{"formula": "gas-phase dissociative electron attachment e⁻ + Pt(acac) → Pt + acac⁻", "case": "acac: acetylacetonato", "xc": "r2SCAN-D4//ωB97X-D3(BJ)", "remark": "not checked against measurements; a ground state's spin is unsure", "E_th (thermochemical, 0 K) [eV]": 0.40}
{"formula": "gaseous tetraisopropoxozirconium (Zr(OiPr)4)", "case": "C atom (bonded to 3 H and C; one of 8 alike), isolated molecule", "xc": "r2SCAN on r2SCAN+rVV10 geometries", "atoms-in-molecules (AIM) charge on C in the ground state [e]": 0.03, "Bader charge on core-ionised C, counting the hole's positive charge [e]": -1.07, "range (max − min) of C 1s shifts over like atoms in the initial-state approximation [eV]": 0.11}
{"formula": "Si4O5N2/Si(001) stack", "case": "N atom (bonded to 3 Si at 1.70 to 1.71 Å; 3.7 Å into the amorphous Si4O5N2 from the interface) in a stack", "xc": "HSE06 hybrid DFT", "remark": "one small model of the interface", "ground-state IAO charge of N [e]": -1.18}
{"formula": "adsorbate-free Ta(110)", "case": "surface Ta atom (bonded to 10 Ta, and to O of the adsorbate; level with the adsorbate-free surface's top heavy atom; one of 3 alike) beside reacted acetic acid (split into C2H3O (on Ta) and OH (on Ta)), coverage 0.81 per nm²", "xc": "RPBE ΔSCF on r2SCAN+rVV10 geometries", "remark": "other products may be lower", "binding energy E_b of the tantalum 4f7/2 level with respect to the Fermi energy after calibration to one experimental line [eV]": 22.14, "Ta 4f7/2 BE shift from the substrate signal [eV]": 0.57}
{"formula": "ordered Hf0.5Zr0.5O2", "sg": "No. 65", "case": "silicon on the zirconium site (Si_Zr), with the pure elements as reservoirs", "xc": "HSE06 hybrid DFT", "remark": "a hybrid suits this metal reservoir poorly; not checked against measurements", "formation energy with the Fermi level at midgap [eV]": 4.32, "thermodynamically stable charge state at E_F = E_VBM + E_g/2 [e]": 0.00, "defect formation energy at the valence band maximum (q = +4) [eV]": 1.36, "defect formation energy at the valence band maximum (q = 0) [eV]": 4.32}
{"formula": "amorphous Ga-Zn-O with Ga:Zn = 1:1", "case": "Ga atom (bonded to 5 O; 3.24 Å from the defect) at interstitial H (charge -1; as a hydroxyl; nearest metals Ga at 2.4 Å, Zn at 2.4 Å, Zn at 2.7 Å, Zn at 3.1 Å and Zn at 3.2 Å)", "xc": "HSE06 on r2SCAN geometries", "remark": "such values missed their lab check; a learned potential made the glass; metals trap two of the electrons, and in HSE06 such forms are almost never as stable as charge +1; includes a lasting rearrangement of the glass; the sign means little, as η is near 1", "quadrupole interaction constant C_Q of the ⁷¹Ga nucleus [MHz]": -14.9}
{"formula": "substitutional La_Si in the a-SiO2-based stack between Ru(0001) electrodes, O excess 1.1 nm⁻²", "case": "8.6 Å from the electrode's outer plane at interface 1, in the amorphous SiO2, at a site bonded to 4 O, 10.5×10¹³ per cm²", "xc": "LAK", "remark": "one site in one model", "defect charge state with E_F aligned to the electrode Fermi level [e]": -1, "electrons donated by the defect to the electrode (Bader)": -0.56, "lanthanum Bader charge [e]": 2.22}
{"formula": "aqueous equilibrium [TiO(OH)4]²⁻ + Cl⁻ + H⁺ ⇌ [TiO2Cl(OH)]²⁻ + 2 H2O", "xc": "r2SCAN-D4/SMD//B3LYP-D4 with 12 explicit outer waters", "remark": "not checked against measurements, and ωB97M-V/SMD's mean absolute error on binding constants is 1.8 log units", "common logarithm of the reaction equilibrium constant at 25 °C": 0.5}
{"formula": "gas-phase ion-pair formation e⁻ + WO2(NMe2) → WO2⁻ + NMe2⁺ + e⁻", "xc": "B2GP-PLYP-D3(BJ)//ωB97X-D3(BJ)", "remark": "not checked against measurements; spin-contaminated; a ground state's spin is unsure; the ion is taken intact, though it has a lower isomer", "E_th (thermochemical, 0 K) [eV]": 11.29}
{"formula": "MgCp2 adsorbed on bare Ir(111)", "case": "coverage 0.98 per nm², intact", "xc": "r2SCAN+rVV10", "remark": "partly dissociated, with a bond stretched by over 18%", "slab deformation energy [eV]": 0.34, "molecular deformation energy on adsorption [eV]": 3.63, "interaction term of the adsorption energy, with adsorbate and surface in their deformed geometries [eV]": -6.04, "ΔE_c,nl on adsorption (nonlocal dispersion term) [eV]": -0.99}
{"formula": "Ga2O3 (amorphous)", "case": "O atom (bonded to 3 Ga; 3.02 Å from the defect) at interstitial H (charge +1; as a hydroxyl; nearest metals Ga at 2.5 Å, Ga at 2.7 Å, Ga at 2.8 Å, Ga at 2.8 Å and Ga at 2.8 Å)", "xc": "LAK on r2SCAN geometries", "remark": "such values missed their lab check; a learned potential made the glass", "C_Q(¹⁷O) [MHz]": 5.26}
{"formula": "amorphous phase of ZrO2", "case": "one N2 molecule", "xc": "transition-state theory on PBE0-D3(BJ) on r2SCAN+rVV10 geometries", "remark": "not checked against measurements; a learned potential made the glass; for the intact gas, which may also react with the glass; uncertain by an order of magnitude or more; a real film may be far more permeable; in some cells one of the path's saddles is unconfirmed, so the barrier may be too low, or a lower path may be missing", "base-10 logarithm of the dilute-gas permeability P in mol/(m s Pa) at 25 °C, median across 5 cells": -104.3, "base-10 logarithm of the dilute-gas permeability P in mol/(m s Pa) at 200 °C, median across 5 cells": -71.6, "base-10 logarithm of the dilute-gas permeability P in mol/(m s Pa) at 400 °C, median across 5 cells": -55.0}
{"formula": "gaseous MoH2F2", "case": "name: difluorodihydridomolybdenum", "xc": "r2SCAN-D4//ωB97X-D3(BJ)", "remark": "not checked against measurements; a ground state's spin is unsure", "vertical ionization potential [eV]": 9.34, "first adiabatic ionization energy (cation relaxes to a rearranged structure) [eV]": 9.06, "vertical electron affinity (VEA) [eV]": 0.80, "AEA [eV]": 1.29, "first VDE of the corresponding monoanion [eV]": 2.06}
{"formula": "gaseous InF(OH)", "case": "name: fluoro(hydroxo)indium", "xc": "ωB97X-D3(BJ)", "zero-point energy E_ZP [eV]": 0.384}
{"formula": "anatase TiO2 with 1 Sc for Ti and 1 Sb for Ti in 8 formula units", "case": "lowest arrangement found, stress-free, space group Cm, the ideal anatase cell's axes a ≤ b, single domain at 0 K and fixed strain", "xc": "DFT-LDA", "remark": "the same calculation in r2SCAN+rVV10 missed its lab check; the cell is polar, so this may be a frozen ferroelectric's response", "large-signal permittivity along a over ±1 MV/cm": 60.4, "induced dipole moment per unit volume along a at 1 MV/cm [μC/cm2]": 5.26, "energy storage density at 1 MV/cm along the a axis [J/cm³]": 2.40}
{"formula": "amorphous In-Ga-Zn-O (In:Ga:Zn = 10:1:1)", "case": "In atom (neighbours O at 2.07, 2.09, 2.21 and 2.37 Å; H at 1.78 Å; nearest metal Zn at 3.15 Å; 1.78 Å from the defect) at an O vacancy holding two H (charge 0; as two H on metals; the missing O was bonded to 3 In and 1 Zn; nearest metals In at 2.1 Å, In at 2.2 Å, Zn at 2.3 Å, In at 3.1 Å and In at 3.2 Å)", "xc": "r2SCAN meta-GGA", "remark": "not checked against measurements; a learned potential made the glass; with the core hole its sign may differ", "initial-state In 1s core-level shift (CLS) from the mean In binding energy in the defect-free film [eV]": 0.01, "In 1s binding energy shift in the initial-state approximation, relative to the same atom without the defect [eV]": -0.04}
{"formula": "gallium interstitial in amorphous Si3N4", "case": "charge 0, mean over cells' lowest sites", "xc": "HSE06 on r2SCAN geometries", "remark": "not checked against measurements; a learned potential made the glass; the guest binds to a flaw of the glass in some cells; charge or spin leaves the guest in some cells", "incorporation energy relative to an isolated Ga atom [eV]": -0.95}
{"formula": "Y-doped wurtzite Zn0.67Mg0.33O with Y on 12.5% of cation sites and charge-compensating vacancies on 6.25% of cation sites", "case": "stress-free, one quasi-random Zn23Mg16Y6O48 cell", "xc": "r2SCAN+rVV10", "cell volume divided by the number of cation sites [Å³]": 24.04, "c/a": 1.496, "mean dimensionless internal parameter, u": 0.4163}
{"formula": "the reaction CH3C(C)CH3* → CH3C(C)CH2* + H* on Ru(10-15)", "xc": "harmonic transition-state theory on r2SCAN+rVV10//rev-vdW-DF2", "remark": "the same calculation in rev-vdW-DF2 missed its lab check on barriers", "base-10 logarithm of the forward reaction rate constant in s⁻¹ at 200 °C": 13.0, "base-10 logarithm of the forward reaction rate constant in s⁻¹ at 300 °C": 13.0, "base-10 logarithm of the forward reaction rate constant in s⁻¹ at 400 °C": 12.9, "log10 of the reverse reaction rate per site in s⁻¹ at unit coverages and 300 °C": 6.0}
{"formula": "low-density a-InGaZnO4 (ρ = 4.75 g/cm³)", "case": "O atom (bonded to 1 In and 2 Ga at 1.83 to 2.29 Å), defect-free, quenched sample 8", "xc": "HSE06 on r2SCAN geometries", "remark": "such values missed their lab check; a learned potential made the glass", "C_Q(¹⁷O) [MHz]": -5.02}
{"formula": "iridium(IV) oxide (IrO2)", "sg": "No. 136", "case": "ruthenium on the iridium site (Ru_Ir), rich limits set by the pure elements or spontaneous vacancies, ignoring other compounds", "xc": "r2SCAN meta-GGA", "remark": "not checked against measurements", "heat of solution of bulk ruthenium at the Ir-rich limit [eV]": -0.83, "heat of solution of bulk ruthenium at the O-rich limit [eV]": -3.68}
{"formula": "the reaction COOH* → CO2* + H* on Ni/Si-terminated NiSi(111)", "xc": "optB88-vdW//rev-vdW-DF2", "remark": "the same calculation in rev-vdW-DF2 missed its lab check", "barrier height from the adsorbed reactant to the transition state [eV]": 0.70}
{"formula": "AlLu3Ni8", "sg": "No. 194", "case": "r2SCAN structure", "xc": "LAK", "⟨v_F⟩ [×10⁵ m/s]": 2.21}
{"formula": "amorphous SiO2 surface model (OH coverage = 4.1 nm⁻²)", "case": "band of the Hf-N stretch of N bonded to two C and Hf (mixed with the skeletal bend at N bonded to two C and Hf; rock of CH3 bonded to N; the 3rd highest in wavenumber of 3 such; one mode per cell) at the reacting site after the step O-H* + Hf(NEtMe)4 → O-Hf(NEtMe)3* + HNEtMe, 1.5 nm² cell", "xc": "rev-vdW-DF2", "remark": "not checked against measurements; one small patch, and a learned potential made the glass; the product may have lower forms", "out-of-plane IR intensity per cell [km/mol]": 0.8}
{"formula": "amorphous HfO2 film surface with an areal OH density of 6.7/nm²", "case": "reaction O-[C3H9Si]* + Hf(NMe2)4 → O-Hf(NMe2)3* + [C3H9Si]NMe2 (Hf(NMe2)4 = tetrakis(dimethylamido)hafnium) at a full inhibitor layer of (dimethylamino)trimethylsilane (bound by SiMe3(NMe2) + H* → SiC3H9* + C2H7N; 2.5 per nm²), less one molecule per cell,, 1.19 nm² cell", "xc": "HSE06-D3(BJ)//r2SCAN+rVV10", "remark": "not checked against measurements; one patch of a glass that a learned potential made; other bonds change too", "reaction energy from the separated reactants to the adsorbed products [eV]": -1.72, "overall reaction energy, separated reactants to separated products [eV]": -0.69}
{"formula": "aqueous conversion of [TeF4(H2O)] (distorted square pyramidal, singlet) to [TeF4(H2O)2] (octahedral, singlet)", "case": "balanced by liquid water", "xc": "PBE0-D3(BJ)/SMD//B3LYP-D4 with no outer waters", "remark": "not checked against measurements", "ΔG° at 25 °C [kJ/mol]": 12.4}
{"formula": "amorphous In-Ga-Zn oxide (In:Ga:Zn = 4:2:3)", "case": "In atom (bonded to 6 O at 2.03 to 2.53 Å), defect-free, quenched sample 4", "xc": "HSE06 on r2SCAN geometries", "remark": "such values missed their lab check, which had only other elements; a learned potential made the glass", "quadrupole coupling constant C_Q of ¹¹⁵In [MHz]": -324}
{"formula": "the aqueous cleavage of the Si-O bond of Si(CH3)3-OSi(CH3)2(OSi(CH3)3) by acid hydrolysis with H3O⁺", "case": "3 further explicit waters, etchant at 1 mol/L, direct path with no adduct", "xc": "PBE0-D3(BJ)/SMD//B3LYP-D4", "remark": "this method missed its lab check; probably too high, as the hydronium must stay beside the bond", "Gibbs free energy barrier at 25 °C (largest rise from the reactants or any preceding minimum) [kJ/mol]": 92.1, "log10 of the per-bond transition state theory rate in s⁻¹ at 25 °C in 1 M etchant": -3.3}
{"formula": "the reaction cyclo[CH(O)CH2CH2CHCHCH2CH2CH]* + O* → cyclo[C(O)CH2CH2CHCHCH2CH2CH]* + OH* on Cu(111)", "xc": "rev-vdW-DF2", "remark": "not checked against measurements", "ΔE_rxn (species adsorbed separately) [eV]": -0.85}
{"formula": "In5Y3", "sg": "No. 63", "case": "r2SCAN structure, axes b < a < c", "xc": "HSE06 hybrid DFT", "⟨v_F⟩ [×10⁵ m/s]": 5.64}
{"formula": "pristine m-WO3(001)", "case": "ordered monolayer of the amine C18H39N (R-NH2 → RNH2*, R = octadecyl), 3.69 molecules per nm², 2 per cell", "xc": "rev-vdW-DF2", "remark": "this kind of calculation missed its lab check", "d_SAM (top uncoated-surface atom to top adsorbate atom, excl. H) [Å]": 14.7}
{"formula": "elemental rhodium (Rh)", "sg": "No. 225", "case": "lanthanum substitutional (La_Rh)", "xc": "PBEsol on r2SCAN geometries", "remark": "not checked against measurements", "solution energy of La relative to bulk La [eV]": 0.71}